Simulation summary

With transition-state theory on HSE06-D3(BJ)//r2SCAN+rVV10, we obtain for the reaction O-H* + HfCp(NMe2)3 → O-Hf(C5H5)(NMe2)2* + HNMe2 (HfCp(NMe2)3 = (cyclopentadienyl)tris(dimethylamido)hafnium) at a full inhibitor layer of butyltrihydroxysilane (bound by Si(nBu)(OH)3 + H* → SiC4H11O2* + H2O; 2.8 per nm²) on amorphous SiO2 with 4.1 OH per nm² (1.45 nm² cell, gas at 10 Pa) (remark: not checked against measurements; an unconfirmed saddle; one patch of a glass that a learned potential made; the slab has a lower form; with estimated vibrations) a log10 of the rate constant from the adsorbed state in s⁻¹ at 250 °C of -3.4.